{"compound": "In2BiS4", "space_group": "Imma", "method": "HSE06", "calculated bandgap energy [eV]": 0.00}
{"compound": "Sr2Pd", "space_group": "R-3m", "method": "r2SCAN+rVV10", "volumetric mass density [g cm⁻³]": 4.07, "formation energy ΔEcp relative to the most competing phases [meV/atom]": 56, "crystal binding energy relative to isolated atoms [eV/atom]": 3.16, "N(EF) [per eV per atom]": 0.34}
{"compound": "NiCs2Te2S", "space_group": "P-1", "method": "r2SCAN+rVV10", "cell volume per atom [Å^3/atom]": 34.2}
{"compound": "SnIn2O4", "space_group": "Fd-3m", "method": "r2SCAN", "cell volume per atom [Å^3/atom]": 14.8}
{"compound": "SnMgI4", "space_group": "P21/m", "method": "r2SCAN", "B0 [GPa]": 10}
{"compound": "HfBa2S4", "space_group": "I4/mmm", "method": "HSE06", "calculated smallest valence-to-conduction band separation at the same k-point [eV]": 1.78}
{"compound": "Ru2BaSb2", "space_group": "P4/nmm", "method": "r2SCAN+rVV10", "cell volume per atom [Å^3/atom]": 22.7}
{"compound": "Nb5SbSe3 (10-1) surface", "space_group": "Cm", "method": "the study of adsorption in HSE06+D4 (starting from r2SCAN+rVV10's structures)", "remark": "on one of two sides that nearly tie", "HSE06+D4 adsorption energy of hydrogen [eV]": -0.12}